Q: What does DFT-r2SCAN give for monoclinic ordered Hf₀.₅Zr₀.₅O₂ (Pc, #7) (remark: doubtful)?
A: The hole conductivity effective mass (directional harmonic mean) is 2.671 mₑ.